Computed values

compound  space group  system  method  result  experimental value
Y<sub>6</sub>C<sub>2</sub>N  C2/m  point defect C<sub>N</sub>[0], 36-atom cell  DFT-r2SCAN  density of states N(E) averaged over approximately E<sub>F</sub> ± 0.4 eV 0.691 states/eV per atom  -
Sc<sub>7</sub>Ge<sub>2</sub>Te<sub>2</sub>  Imm2  -  r2SCAN+rVV10  density of states N(E) averaged over approximately E<sub>F</sub> ± 0.4 eV 0.878 states/eV per atom  -
U<sub>2</sub>OsAl<sub>3</sub>  P6<sub>3</sub>/mmc  -  DFT-PBEsol  lattice parameter along the a axis 5.238 angstrom; c-axis lattice parameter 8.868 angstrom; density 11.78 g cm⁻³; mean nearest-neighbour distance 2.770 angstrom; avg. distance from Os to its 6 NNs 2.681 angstrom  a = 5.38, c = 8.482 Å (MgZn2 type), density 11.65 g/cm³ (MgZn2 type (C14), X-ray density)
LiCrSe<sub>2</sub>  -  slab cut parallel to the (11-20) plane, about 7 Å thick ({110} on the underlying cubic axes), with Cu for the outermost Li  DFT-HSE06  magnetic moment per atom 0.75 μB per atom  -